At the optB88-vdW level, the (010) surface of Sn3Si6C (Imm2) (3.9 Å film) (remark: doubtful: it includes the strain energy of another functional's geometry) shows a surface energy of 0.9 J/m².
At the DFT-r2SCAN level, the (001) NiCo2 surface (I4_1/amd) (20.7 Å film) shows a net magnetic moment of 1.4 μB per atom.
At the DFT-PBEsol level, a neutral Th monovacancy in CoThSb (F-43m) (48-atom cell) shows a net spin moment of the cell of 4 μB and a largest spin moment on one atom of 0.875 μB.
At the DFT-r2SCAN level, the (001) surface of AuCu2 (I41/amd) (5.7 Å film) shows a density of states within about 0.2 eV of the Fermi level of 0.328 states/eV per atom.